## Ge dangling bond with three Ge back-bonds in the near-interface region of Ge(111) covered by GeO$_2$, 0.8 Å into the Ge from interface 2
r2SCAN results
remark: one site in one model; shallow levels aren't counted
Fermi-level-independent charge state within the band gap of Ge: -1 e